Computed values

Task: estimate the RPBE result for diffusion of the interstitial O along the Σ3 (112)[1-10] symmetric tilt grain boundary in fluorite CoSi2 (remark: not checked against measurements).
Answer: E_seg relative to the same defect in bulk CoSi2 (negative = bound) -1.29 eV

Q: What does HSE give for an O-vacancy defect close to the HfO2-on-InP(001) interface (InP termination: In) (0.3 Å into the amorphous HfO2 from interface 1, the upper cation-terminated (001) face of InP against HfO2, at a site bonded to 1 Hf + 2 In) (remark: one site in one model; this method missed its lab check)?
A: The isotropic In-115 hyperfine coupling constant of the atom with the largest spin density, charge state +1 is 3143.2 MHz.